Simulation summary

Within r2SCAN+rVV10, a surface Ta atom (bonded to 3 N and H, and to C and Si of the adsorbate; level with the adsorbate-free surface's top heavy atom; one of 2 alike) beside reacted SiMe3Cl (split into C2H6Si (on Ta), CH3 (on Ta) and Cl (on Ta)) on bare θ-TaN(0001), ending in Ta (1.12 nm⁻² coverage) (remark: the surface is metastable, as it has a lower form; other products may be lower) is found to have a smallest bond length d(Ta–N) of 2.24 Å, a longest Ta-N bond distance of 2.26 Å, a r(Ta-H) of 2.26 Å, a bond length between surface Ta and adsorbate C of 2.49 Å and a bond length between surface Ta and adsorbate Si of 2.66 Å.